Simulation summary

Crystal & System & Method & Remark & Result \\
\hline
freestanding (001)-oriented HfO$_{2}$ thin film 6 cation layers thick, cut from the ferroelectric orthorhombic Pca2_1 phase & polar c axis, 1 O replaced by NH per 26 Å² cell on each surface, faces labeled by the as-cut polarization & r2SCAN on r2SCAN+rVV10 geometries & not checked against measurements; the film left that phase as it relaxed, and what it became depends on the search & slab excess energy over the bulk crystal and isolated NH$_{3}$ and H$_{2}$O at 0 K, divided by the combined area of both faces 2.260 J m⁻²; relative energy (references: monoclinic P21/c bulk, free NH$_{3}$ and free H$_{2}$O, 0 K) 677.5 meV per cation \\
freestanding (001)-oriented Hf$_{0.5}$Zr$_{0.5}$O$_{2}$ thin film 4 cation layers thick, cut from the ferroelectric orthorhombic Pca2_1 phase & polar c axis, alternating Hf and Zr planes, 2 H$_{2}$O adsorbed on each surface per 26 Å² cell, surfaces labeled by the as-cut polarization & r2SCAN+rVV10 & not checked against measurements; the film left that phase as it relaxed, and what it became depends on the search & slab energy in excess of the bulk crystal and free H$_{2}$O at 0 K, divided by the total area of both surfaces -0.143 J m⁻²; formation energy relative to monoclinic P21/c bulk and gas-phase H$_{2}$O at 0 K -19.6 meV per cation \\
a free-standing (001) film of 6 cation layers cut from tetragonal (P42/nmc) ZrO2 & indexed on a 3.6 × 3.6 × 5.2 Å cell, with 2 H2O taken up on each face per 26 Å² cell & HSE06 on r2SCAN+rVV10 geometries & not checked against measurements; the film left that phase as it relaxed, and what it became depends on the search & slab energy in excess of the bulk crystal and free H$_{2}$O at 0 K, divided by the total area of both surfaces -0.256 J m⁻²; formation energy relative to monoclinic P21/c bulk and gas-phase H$_{2}$O at 0 K 26.6 meV per cation \\